DFT results

[DFT-r2SCAN] Pd4Ag3Hg (Pmmm): ρ = 12.02 g/cm³, energy relative to competing phases = 15 meV per atom, cohesive energy per atom = 3.30 eV per atom, density of states at the Fermi energy = 0.30 per eV per atom
[DFT-r2SCAN] HfTa13C7 (P3): ρ = 14.82 g/cm³, energy relative to competing phases = 6 meV per atom, cohesive energy per atom = 8.47 eV per atom, density of states at the Fermi energy = 0.14 per eV per atom
[DFT-r2SCAN] KSrBiTeO6 (P-1): ρ = 6.33 g/cm³, energy relative to competing phases = 21 meV per atom, cohesive energy per atom = 4.23 eV per atom
[DFT-r2SCAN] Na7CN2 (P4/mmm): ρ = 1.38 g/cm³, energy relative to competing phases = 70 meV per atom, cohesive energy per atom = 2.69 eV per atom, density of states at the Fermi energy = 0.24 per eV per atom
[DFT-r2SCAN] Li2HgGeTe4 (I-42m): ρ = 5.31 g/cm³, energy relative to competing phases = 6 meV per atom, cohesive energy per atom = 2.59 eV per atom
[DFT-r2SCAN] Si13As9 (C2/m): ρ = 2.98 g/cm³, energy relative to competing phases = 30 meV per atom, cohesive energy per atom = 4.00 eV per atom
[r²SCAN+D4] Te2SO7 (Pmn21): ρ = 4.61 g/cm³, energy relative to competing phases = -47 meV per atom; vs experimental value: density 4.61 g/cm³ (calculated from X-ray cell)
[DFT-r2SCAN] NaAgZn4Sc2O8 (P-3m1): ρ = 5.17 g/cm³, energy relative to competing phases = 3 meV per atom, cohesive energy per atom = 4.76 eV per atom
[DFT-r2SCAN] BaPd2Al2 (I4/mmm): ρ = 5.92 g/cm³, energy relative to competing phases = 85 meV per atom, cohesive energy per atom = 4.16 eV per atom, density of states at the Fermi energy = 0.56 per eV per atom
[DFT-r2SCAN] Ho8Bi3O8Te (C2/m): ρ = 9.36 g/cm³, energy relative to competing phases = 12 meV per atom, density of states at the Fermi energy = 0.08 per eV per atom
[DFT-r2SCAN] Ti6AlC4 (Cmcm): ρ = 4.53 g/cm³, energy relative to competing phases = 54 meV per atom, cohesive energy per atom = 6.49 eV per atom, density of states at the Fermi energy = 0.41 per eV per atom
[DFT-r2SCAN] HfO2 (Pbca): ρ = 10.09 g/cm³, energy relative to competing phases = 10 meV per atom, cohesive energy per atom = 7.81 eV per atom; vs experimental value: HfO2 (monoclinic, P21/c): cohesive energy 7.6959 eV per atom (0 K); HfO2 (phase not stated): density 10.2 g/cm³
[DFT-r2SCAN] Ca3Al2Ge3O12 garnet: ρ = 4.36 g/cm³, energy relative to competing phases = -53 meV per atom, cohesive energy per atom = 5.74 eV per atom; vs experimental value: density 4.37 g/cm³ (garnet, powder, buoyancy in n-octane)
[DFT-r2SCAN] SrGa2Al3TaO11 (P63mc): ρ = 5.87 g/cm³, cohesive energy per atom = 6.15 eV per atom
[r²SCAN+U] Cs3MnO4 (Pnma): ρ = 4.71 g/cm³, energy relative to competing phases = -165 meV per atom
[r²SCAN+rVV10] Ca2CuOI6 (C2/m), no spin: ρ = 4.58 g/cm³, cohesive energy per atom = 3.14 eV per atom
[DFT-r2SCAN] beta-NiS: ρ = 5.43 g/cm³, energy relative to competing phases = 32 meV per atom, cohesive energy per atom = 4.26 eV per atom, density of states at the Fermi energy = 0.38 per eV per atom; vs experimental value: density 5.3 g/cm³ (millerite), cohesive energy 4.12 eV per atom (millerite)
[DFT-r2SCAN] CaCr2O7 (P21): ρ = 2.24 g/cm³, energy relative to competing phases = 36 meV per atom, cohesive energy per atom = 5.05 eV per atom
[vdW-DF-cx] Re2AlSi2 (I4/mmm): ρ = 11.30 g/cm³, energy relative to competing phases = 44 meV per atom, density of states at the Fermi energy = 0.59 per eV per atom
[r²SCAN+rVV10] In4PH4I5 (P2): ρ = 4.77 g/cm³, energy relative to competing phases = 67 meV per atom
[r²SCAN+rVV10] LiGe2SbTe4 (R3m): ρ = 5.93 g/cm³, energy relative to competing phases = 34 meV per atom, cohesive energy per atom = 3.08 eV per atom
[DFT-r2SCAN] pyrite-type CdS2: ρ = 4.59 g/cm³, cohesive energy per atom = 2.82 eV per atom
[DFT-r2SCAN] ScHf3N (Pmn21): ρ = 10.57 g/cm³, energy relative to competing phases = 73 meV per atom, cohesive energy per atom = 6.39 eV per atom, density of states at the Fermi energy = 0.68 per eV per atom
[r²SCAN+rVV10] Tl2HgS2 (P-1): ρ = 8.04 g/cm³, energy relative to competing phases = 43 meV per atom, cohesive energy per atom = 2.63 eV per atom
[r²SCAN+rVV10] CaAl2Ge2As2 (R-3m): ρ = 4.06 g/cm³, cohesive energy per atom = 4.04 eV per atom
[DFT-r2SCAN] MgGaAlO4 (Imma): ρ = 4.55 g/cm³, energy relative to competing phases = 18 meV per atom, cohesive energy per atom = 5.61 eV per atom
[DFT-r2SCAN] NiP3 (Im-3): ρ = 4.25 g/cm³, energy relative to competing phases = -5 meV per atom, cohesive energy per atom = 4.04 eV per atom, density of states at the Fermi energy = 0.49 per eV per atom; vs experimental value: density 4.19 g/cm³ (CoAs3 type, 291 K)
[DFT-r2SCAN] Er10Bi2Pt2Sn7Ge3O42 (C2/m): ρ = 8.69 g/cm³
[DFT-r2SCAN] Sc2Pt6Ga15 (Cmcm), ISPIN = 1: ρ = 9.96 g/cm³, cohesive energy per atom = 4.38 eV per atom, density of states at the Fermi energy = 0.264 per eV per atom
[DFT-r2SCAN] BaAgTiSbO6 (F-43m): ρ = 6.80 g/cm³, energy relative to competing phases = 89 meV per atom, cohesive energy per atom = 5.14 eV per atom
[rev-vdW-DF2] YSn2 (Cmcm): ρ = 6.95 g/cm³, energy relative to competing phases = -16 meV per atom, density of states at the Fermi energy = 0.44 per eV per atom
[r²SCAN+rVV10] Nd3Bi2O2 (I4/mmm): ρ = 8.46 g/cm³, energy relative to competing phases = 100 meV per atom, density of states at the Fermi energy = 0.36 per eV per atom